[MACE-MPA-0 (machine-learned potential)] Co3Pt2Al in P4/mmm: polycrystalline shear modulus in the Voigt-Reuss-Hill approximation = 92.91 GPa, Young's modulus (Voigt–Reuss–Hill average) = 241.6 GPa, elastic tensor component C11 = 358.6 GPa, elastic tensor component C12 = 95.14 GPa, elastic tensor component C13 = 170.4 GPa, elastic tensor component C33 = 233.2 GPa
[r²SCAN+SOC] MgYAg6 in C2/m, Hf substituting for Y, 1 in 4 (remark: doubtful: it includes the strain energy of another functional's geometry): energy of substitution = 0.99 eV